First-principles data

LiCo6Ge6 in P6/mmm, r2SCAN structure by PBEsol + Boltzmann transport with a constant relaxation time (remark: the same calculation in r2SCAN missed its lab check on Hall coefficients for a constant mean free path; the mean Hall coefficient's sign depends on the scattering that is assumed; so anisotropic that a polycrystal's value can lie far from the mean) → normal Hall coefficient at 295 K (low field along a, negative for n-type conduction) -0.777 ×10⁻¹⁰ m³/C, weak-field ordinary Hall constant at 295 K for a c-axis field (positive if hole-like) -8.88 ×10⁻¹⁰ m³/C, direction-averaged initial slope dρ_H/dB of the ordinary Hall resistivity at 295 K (negative if electron-like) -3.48 ×10⁻¹⁰ m³/C
Sc<sub>3</sub>TlB in Pm-3m, cell and coordinates from the r²SCAN meta-GGA by r²SCAN+SOC + Boltzmann transport with a constant relaxation time (remark: the same calculation in r2SCAN missed its lab check on Hall coefficients for a constant mean free path) → weak-field ordinary Hall coefficient at 295 K 9.79 ×10⁻¹⁰ m³/C
SrNi<sub>2</sub>P<sub>4</sub> in Fddd, crystal structure from r²SCAN, cell edges a, b, c in order of increasing length by r²SCAN + Boltzmann transport with a constant mean free path (remark: this method missed its lab check; the bands' parts of the mean Hall coefficient nearly cancel, so unequal scattering could change even its sign) → normal Hall coefficient at 295 K (low field along a, negative for n-type conduction) 0.594 ×10⁻¹⁰ m³/C, ordinary Hall coefficient for B ∥ b and ω<sub>cτ</sub> ≪ 1 at 295 K (R<sub>H</sub> < 0 for electrons) -4.00 ×10⁻¹⁰ m³/C, weak-field ordinary Hall constant at 295 K for a c-axis field (positive if hole-like) 0.431 ×10⁻¹⁰ m³/C, direction-averaged initial slope dρ_H/dB of the ordinary Hall resistivity at 295 K (negative if electron-like) -0.993 ×10⁻¹⁰ m³/C
Y<sub>2</sub>Ir<sub>3</sub>Ge<sub>5</sub> in Ibam, r2SCAN cell and atomic positions, with b > a > c by LAK + Boltzmann transport with a constant relaxation time (remark: the same calculation in r2SCAN missed its lab check on Hall coefficients for a constant mean free path) → normal Hall coefficient at 295 K (low field along a, negative for n-type conduction) 4.93 ×10⁻¹⁰ m³/C, ordinary Hall coefficient for B ∥ b and ω<sub>cτ</sub> ≪ 1 at 295 K (R<sub>H</sub> < 0 for electrons) -0.575 ×10⁻¹⁰ m³/C, weak-field ordinary Hall constant at 295 K for a c-axis field (positive if hole-like) 14.7 ×10⁻¹⁰ m³/C, direction-averaged initial slope dρ_H/dB of the ordinary Hall resistivity at 295 K (negative if electron-like) 6.36 ×10⁻¹⁰ m³/C
CsHg<sub>2</sub> in Imma, crystal structure from r²SCAN, cell edges a, b, c in order of increasing length by r²SCAN + Boltzmann transport with a constant relaxation time (remark: this method missed its lab check on Hall coefficients for a constant mean free path; a component's sign depends on the scattering that is assumed) → normal Hall coefficient at 295 K (low field along a, negative for n-type conduction) -7.27 ×10⁻¹⁰ m³/C, ordinary Hall coefficient for B ∥ b and ω<sub>cτ</sub> ≪ 1 at 295 K (R<sub>H</sub> < 0 for electrons) -7.95 ×10⁻¹⁰ m³/C, weak-field ordinary Hall constant at 295 K for a c-axis field (positive if hole-like) -2.85 ×10⁻¹⁰ m³/C, direction-averaged initial slope dρ_H/dB of the ordinary Hall resistivity at 295 K (negative if electron-like) -6.02 ×10⁻¹⁰ m³/C
Nb<sub>3</sub>Si in I-4, cell and coordinates from the r²SCAN meta-GGA by r²SCAN + Boltzmann transport with a constant relaxation time (remark: this method missed its lab check on Hall coefficients for a constant mean free path; a component's sign depends on the scattering that is assumed) → normal Hall coefficient at 295 K (low field along a, negative for n-type conduction) -2.64 ×10⁻¹⁰ m³/C, weak-field ordinary Hall constant at 295 K for a c-axis field (positive if hole-like) 5.42 ×10⁻¹⁰ m³/C, direction-averaged initial slope dρ_H/dB of the ordinary Hall resistivity at 295 K (negative if electron-like) 0.043 ×10⁻¹⁰ m³/C
CaPdPb in P-62m, cell and coordinates from the r²SCAN meta-GGA by r²SCAN+SOC + Boltzmann transport with a constant relaxation time (remark: the same calculation in r2SCAN missed its lab check on Hall coefficients for a constant mean free path) → normal Hall coefficient at 295 K (low field along a, negative for n-type conduction) 5.60 ×10⁻¹⁰ m³/C, weak-field ordinary Hall constant at 295 K for a c-axis field (positive if hole-like) 11.4 ×10⁻¹⁰ m³/C, direction-averaged initial slope dρ_H/dB of the ordinary Hall resistivity at 295 K (negative if electron-like) 7.52 ×10⁻¹⁰ m³/C
ZrBeSi in P6<sub>3</sub>/mmc, cell and coordinates from the r²SCAN meta-GGA by r²SCAN + Boltzmann transport with a constant mean free path (remark: this method missed its lab check; the bands' parts of the mean Hall coefficient nearly cancel, so unequal scattering could change even its sign) → normal Hall coefficient at 295 K (low field along a, negative for n-type conduction) -3.10 ×10⁻¹⁰ m³/C, weak-field ordinary Hall constant at 295 K for a c-axis field (positive if hole-like) -21.0 ×10⁻¹⁰ m³/C, direction-averaged initial slope dρ_H/dB of the ordinary Hall resistivity at 295 K (negative if electron-like) -9.05 ×10⁻¹⁰ m³/C